First-principles data

rev-vdW-DF2 predicts that MgCdZnSe3 (Imm2) has an electron effective mass m* of 0.11 m₀. DFT (PBEsol) gives orthorhombic In2O5Sn (Cmcm) an electron effective mass m* of 0.20 m₀. MS-PBEl predicts that rhombohedral CoIr3Sb4Se4 (R3) has an electron effective mass m* of 0.42 m₀. rVV10 predicts that triclinic MoS2Se2W (P1) (remark: doubtful) has an electron effective mass m* of 0.69 m₀. rVV10 gives rhombohedral BrFILa (R3m) (remark: doubtful) an electron effective mass m* of 2.01 m₀. TASK predicts that tetragonal H4Rb2Zn (I4/mmm) has an electron effective mass m* of 0.44 m₀. DFT (PBEsol) gives tetragonal AgCsI2 (P4/nmm) an electron effective mass m* of 0.39 m₀. r2SCAN meta-GGA gives monoclinic Be2Pb4S3Se3 (C2/m) an electron effective mass m* of 0.26 m₀. rVV10 gives tetragonal GeMgO4Sn2 (I4mm) an electron effective mass m* of 0.40 m₀. rVV10 predicts that monoclinic As3PS6 (P21) has an electron effective mass m* of 1.15 m₀. WC gives Ca2ZrPbO6 (R3) an electron effective mass m* of 0.73 m₀. r2SCAN meta-GGA predicts that rhombohedral Ag3LiS2 (R-3m) (remark: doubtful: it relaxed to a cell whose proportions differ from the given one's by over 8%) has an electron effective mass m* of 0.61 m₀.